First-principles data

With PET-OMAD-S+D3(BJ) (machine-learned potential), we obtain for zinc-blende GaAs (F-43m) (+3% uniaxial strain along [001]) an average lattice thermal conductivity at 300 K of 33.06 W/(m K), a lattice thermal conductivity perpendicular to the c axis at 300 K of 32.43 W/(m K), a lattice thermal conductivity in the c direction at 300 K of 34.33 W/(m K) and a mean κ_lat of the monoisotopic crystal at T = 300 K of 33.68 W/(m K). When unstrained GaAs (F-43m) is measured, the thermal conductivity is 0.46 W/(cm K), or 46 W/(m K) (300 K) and the thermal conductivity is 0.46 W/(cm K), or 46 W/(m K) (high resistivity). With PBEsol, we obtain for BeTe (F-43m) an average lattice thermal conductivity at 300 K of 85.29 W/(m K) and a mean κ_lat of the monoisotopic crystal at T = 300 K of 174.6 W/(m K). With PET-OMAD-S (machine-learned potential), we obtain for sulvanite Cu₃NbSe₄ an average lattice thermal conductivity at 300 K of 5.330 W/(m K) and a mean κ_lat of the monoisotopic crystal at T = 300 K of 5.405 W/(m K). With PET-OMat-S (machine-learned potential), we obtain for T2-MgAl₂C₂ (P-3m1) (4 GPa) an average lattice thermal conductivity at 300 K of 20.84 W/(m K), a lattice thermal conductivity perpendicular to the c axis at 300 K of 22.50 W/(m K), a lattice thermal conductivity in the c direction at 300 K of 17.50 W/(m K) and a mean κ_lat of the monoisotopic crystal at T = 300 K of 21.55 W/(m K). Calculations on GaB₃P₄ (P-43m) with PBEsol yield an average lattice thermal conductivity at 300 K of 93.64 W/(m K) and a mean κ_lat of the monoisotopic crystal at T = 300 K of 102.4 W/(m K). Calculations on rock-salt CaSe (Fm-3m) (+1% biaxial strain in the (001) plane) with PET-OMat-S (machine-learned potential) yield an average lattice thermal conductivity at 300 K of 11.23 W/(m K), a lattice thermal conductivity perpendicular to the c axis at 300 K of 10.68 W/(m K), a lattice thermal conductivity in the c direction at 300 K of 12.35 W/(m K) and a mean κ_lat of the monoisotopic crystal at T = 300 K of 12.13 W/(m K). With PET-OMat-S (machine-learned potential), we obtain for BN (F-43m) an average lattice thermal conductivity at 300 K of 758.7 W/(m K) and a mean κ_lat of the monoisotopic crystal at T = 300 K of 1579 W/(m K). When BN (F-43m) is measured, the thermal conductivity is 6 W/(cm K) (cubic, 300 K). Calculations on NaSrP (P-62m) with PET-MAD-S 1.6 (machine-learned potential) yield an average lattice thermal conductivity at 300 K of 3.011 W/(m K), a lattice thermal conductivity perpendicular to the c axis at 300 K of 2.756 W/(m K), a lattice thermal conductivity in the c direction at 300 K of 3.523 W/(m K) and a mean κ_lat of the monoisotopic crystal at T = 300 K of 3.015 W/(m K).